First-principles data

[r2SCAN] (1 0 1) LiSr₂CuO₄ surface (No. 139): ionisation energy = 3.37 eV
[r²SCAN+rVV10] (1 0 0) Sr₂Pb₂Ti₃O₁₀ surface (No. 42): ionisation energy = 5.07 eV
[r²SCAN+rVV10] (1 1 1) antifluorite Be₂C surface: ionisation energy = 3.54 eV
[r²SCAN+rVV10] (1 0 0) AlAsO₄ surface (No. 109): ionisation energy = 8.15 eV
[r²SCAN+rVV10] (0001) CsCe₂N₃ surface (No. 164): ionisation energy = 1.01 eV
[r2SCAN] (0001) Ca₂Si surface (No. 194): ionisation energy = 2.37 eV
[r²SCAN+rVV10] (0001) trigonal In₂S₃ surface: ionisation energy = 7.13 eV
[r²SCAN+rVV10] FeTiTe (F-43m), (110) surface, no spin: ionisation energy = 3.90 eV
[r²SCAN+rVV10] Ba2AuO2I (C2/m), (001) surface: ionisation energy = 4.92 eV
[r²SCAN+rVV10] Li2BaI4 (I422), (100) surface: ionisation energy = 6.87 eV
[r²SCAN+rVV10] (1 0 0) CsZn₂AlS₄ surface (No. 46): ionisation energy = 4.04 eV
[r²SCAN+rVV10] 2H-YCuO2 (P63/mmc), (10-10) surface: ionisation energy = 4.87 eV
[r2SCAN] (1 1 0) LiBO₂ surface (No. 122): ionisation energy = 6.79 eV
[r2SCAN] (1 0 1) orthorhombic FeS₂ surface, spin-paired calculation: ionisation energy = 4.95 eV
[r²SCAN+rVV10] (1 0 0) SnCl₄ surface (No. 14): ionisation energy = 8.05 eV
[r²SCAN+D4] (1 0 2̄) YGeBr₂Cl₃ surface (No. 11): ionisation energy = 6.91 eV